O-site N dopant in a-InGaZnO4 (3 K/ps quench), O site with bonds of 1.85 Å to Ga, 1.97 and 2.14 Å to Zn and 2.21 Å to In before substitution
functional: HSE06 (relaxed in HSE06)
remark: a learned potential made the glass; not checked against measurements, and a related check on crystals missed; the RPA puts such levels lower in energy; one site in one model; includes a lasting rearrangement of the glass
transition level below conduction band (+1/-1): 1.11 eV

SiOCH model surface of methylated a-SiO2 (2.8 Si-CH3/nm², 1.4 OH/nm²), reaction Ru(tmm)(CO)3 → Ru(tmm)(CO)2* + CO (Ru(tmm)(CO)3 = tricarbonyl(trimethylenemethane)ruthenium) at a full inhibitor layer of butyltrihydroxysilane (bound by Si(nBu)(OH)3 → SiC4H11O3* + H*; 2.8 per nm²), less one molecule per cell,, slab cell with a surface area of 1.45 nm²
functional: r2SCAN+rVV10
remark: not checked against measurements; from a constrained structure, not a true saddle; one patch of a glass that a learned potential made; the slab may have a lower form
transition-state energy (relative to the separated reactants): 1.31 eV
activation barrier (from the adsorbed state): 2.12 eV
shift of the transition-state energy by the inhibitor (inhibited less uninhibited surface, each at its best site): 0.11 eV

chlorinated m-HfO2(-111) with 9.2 Cl/nm², reaction Hf(CH3)3* + Cl* + CH4(g) → Hf(CH3)4* + HCl(g) at a top Hf atom (originally bonded to 4 O and 3 Cl), A = 1.31 nm² per surface cell
functional: RPBE//r2SCAN+rVV10
remark: not checked against measurements; includes the strain of a crowded layer; may include a rearrangement of the surface
reaction energy of the ligand's uptake: 2.35 eV

diamond cubic silicon, Se-vacancy complex (SeSi–VSi), charge 0, spin 1, about C3v symmetry, nucleus: Si with 4 Si at 2.35 to 2.37 Å, 2.37 Å from the atom with the most spin, mean of 6 alike
functional: HSE06
remark: the ground state is unsure; the isotropic part lacks core polarization
principal ²⁹Si hyperfine value (smallest in size): -8.56 MHz
principal ²⁹Si hyperfine value (middle in size): -9.44 MHz
principal ²⁹Si hyperfine value (largest in size): -16.0 MHz

surface reaction Ru(CH2CHCHCH2)(ads) + O(ads) → Ru(ads) + CH2CHCHCH2O(ads) on Ru(10-15)
functional: optB88-vdW//rev-vdW-DF2
remark: this method puts whole depositions too far uphill
reaction energy (each species adsorbed separately): 1.01 eV

gaseous CFI3⁺, doublet, rearranged, cation of: fluorotriiodomethane
functional: ωB97X-D3(BJ)
C-F distance: 1.322 Å
shortest C-I distance: 2.086 Å

gas-phase reaction Ge(OEt)4 → Ge(OH)(OEt)3 + C2H4
functional: transition-state theory on CCSD(T)//PBE0-D3(BJ)
remark: not checked against measurements
log10 of the high-pressure rate constant in s⁻¹ (200 °C): -14.8
log10 of the high-pressure rate constant in s⁻¹ (300 °C): -9.7
log10 of the high-pressure rate constant in s⁻¹ (400 °C): -6.2

β-Si3N4(0001) substrate with reactive-site densities of 6.0 NH2/nm² and 6.0 NH/nm², reaction N-H* + W(NtBu)2(NMe2)2 → N-W(NtBu)2(NMe2)* + HNMe2 (first ligand exchange), lateral cell area of 1.50 nm²
functional: HSE06-D3(BJ)//r2SCAN+rVV10
remark: not checked against measurements
adsorption energy before reaction (negative if bound): -0.91 eV
reaction energy (from the separated reactants to the separated products): -0.82 eV
reaction energy (from the separated reactants to the separated products, at the best site found): -0.93 eV
reaction energy (from the separated reactants to the adsorbed products, before desorption): -0.70 eV
desorption energy of the gaseous product: -0.12 eV

BH adsorbed on the Mo(111) surface
functional: RPBE//rev-vdW-DF2
remark: the same calculation in rev-vdW-DF2 missed its lab check
formation energy (against BH3(g) and H2(g)): -1.54 eV

2H-tungsten diselenide, P atom occupying a W lattice site (PW)
functional: r2SCAN+rVV10 with HSE06 band edges
remark: a less sure level; this method missed its lab check
transition level above valence band (0/-1): 0.54 eV
transition level below conduction band (0/-1): 0.97 eV

amorphous Al2O3 with 7.2 OH per nm², reaction O-H* + Hf(MeCp)2Me2 → O-Hf(MeCp)2Me* + CH4 (Hf(MeCp)2Me2 = dimethylbis(methylcyclopentadienyl)hafnium), 2.22 nm² cell
functional: r2SCAN+rVV10
remark: this method missed its lab check on barriers; includes a surface proton's move; one patch of a glass that a learned potential made; the slab has a lower form
activation barrier (from the adsorbed state): 0.28 eV

N on O's site in amorphous In-Ga-Zn oxide (In:Ga:Zn = 5:1:6)
functional: HISS
remark: a learned potential made the glass; not checked against measurements, and a related check on crystals missed
standard deviation over sites of the transition level (+1/-1): 0.35 eV
standard deviation over sites of the transition level above valence band (+1/-1): 0.36 eV

SnBa (Cmcm), geometry optimized at the r²SCAN level, axis convention c < a < b
functional: LAK + Boltzmann transport with a constant relaxation time
remark: the same calculation in r2SCAN missed its lab check on Hall coefficients for a constant mean free path; the mean Hall coefficient's sign depends on the scattering that is assumed; so anisotropic that a polycrystal's value can lie far from the mean
ordinary weak-field Hall coefficient at 295 K (negative if electron-like) (field along a): 50.3 ×10⁻¹⁰ m³/C
ordinary weak-field Hall coefficient at 295 K (negative if electron-like) (field along b): 181 ×10⁻¹⁰ m³/C
ordinary weak-field Hall coefficient at 295 K (negative if electron-like) (field along c): 46.9 ×10⁻¹⁰ m³/C
ordinary weak-field Hall coefficient at 295 K (negative if electron-like) (averaged over directions): 92.8 ×10⁻¹⁰ m³/C